DFT results

We ran PBEsol on WB (I41/amd) (on the lattice of MnB) and found that its elastic constant C33 is 1645 GPa, its elastic constant C44 is 501.6 GPa, its Poisson's ratio (Hill average) is 0.290, its longitudinal speed of sound in a polycrystal is 8.592 km/s, its transverse speed of sound in a polycrystal is 4.676 km/s and its elastic Debye temperature is 776.3 K.